Calculated properties

DSH gives Ca2MgTeS2 (Immm) a calculated band gap of 3.0 eV. r2SCAN meta-GGA predicts that BeCd2Te3 (Cmc21) has a formation energy of -0.5 eV per atom. HSE06 hybrid DFT gives the (101) surface of Ta2VMo3 (P4/mmm) (9.0 Å film) (remark: doubtful: it includes the strain energy of another functional's geometry) an E_surf of 3.3 J/m2. HSE06+D3 gives an isolated sheet of Sn3GeSSe7 (Cm) (1-layer-thick film) a calculated minimum direct band gap of 1.395 eV. GGA-PBEsol predicts that Fe2AsPSe2 (P21) has a hole conductivity effective mass (directional harmonic mean) of 1.244 mₑ and an energy relative to the composition-weighted average of FePSe and FeAsSe in their P21/c forms of 12.03 meV per atom. r2SCAN+SOC gives AuCu3In(100) (Imma) (d_slab = 8.2 Å) an E_vac − E_F of 4.5 eV. r2SCAN meta-GGA gives a substitutional germanium impurity at the bismuth site (6-fold site) in pilsenite (Bi4Te3) (1/16 substitution) a unit-cell parameter a of 4.427 Å, a c of 43.76 Å, a mean distance between the dopant and its 6 nearest neighbours of 3.095 Å and a ΔV_atom/V_atom of -1.589 %. OFR2 gives AlB2-type titanium diboride a density of electronic states g(E) within roughly 0.4 eV on either side of the Fermi level of 0.143 states/eV per atom. GGA-PBEsol predicts that a substitutional sulfur impurity at the fluorine site (2-fold site) in YCoF5 (C2/c) (1/20 substitution) has a calculated E_gap (HOMO-LUMO) of 0.161 eV. r2SCAN+SOC gives a substitutional arsenic impurity at the titanium site in Ti2Ag (I4/mmm) (1/18 substitution) a substitution energy of -1.1 eV. HISS+SOC predicts that ScTiIrNi(110) (F-43m) (d_slab = 6.6 Å) has an E_vac − E_F of 4.0 eV. HSE06 hybrid DFT gives a substitutional gold impurity at the ruthenium site (4-fold site) in MgRu6As4 (P-6m2) (1/18 substitution) a density of electronic states g(E) within roughly 0.4 eV on either side of the Fermi level of 0.357 states/eV per atom. vdW-DF-cx gives Zr6FeAs2 (P-62m) a formation energy of -0.8 eV per atom. optB86b-vdW gives Al5P2As2Sb(010) (Cm) (d_slab = 4.0 Å) a calculated minimum direct band gap of 2.101 eV. rVV10 gives neutral antisite tin on the selenium sublattice (site 3 of 8) in TiSn2PtSe8 (P1) (cell size N_atoms = 24) a density of electronic states g(E) within roughly 0.4 eV on either side of the Fermi level of 0.310 states/eV per atom. DFT-LDA predicts that a substitutional zirconium impurity at the titanium site (site 2 of 4) in Ti7CuAl6 (P2/m) (1/14 substitution) (remark: doubtful: it includes the strain energy of another functional's geometry) has a substitution energy of 0.1 eV.